Calculated properties

FeGa3O6 [R3m]; r2SCAN+rVV10; compression modulus 113 GPa
ZrMnFe [Amm2]; r2SCAN; compression modulus 107 GPa